Calculated properties

We ran DFT-r2SCAN on rhombohedral Cr₂S₃(112̄6) surface (terminated by 3 S over Cr) and found that its filled surface states above valence top is 0.22 eV, its empty surface states below conduction bottom is 0.20 eV and its tensile surface stress averaged over directions is 0.9 N/m.
When SrZnAsF(102) surface [P4/nmm, #129] (terminated by ZnF over As) is calculated with DFT-r2SCAN, the filled surface states above valence top is 0.19 eV and the tensile surface stress averaged over directions is 0.9 N/m.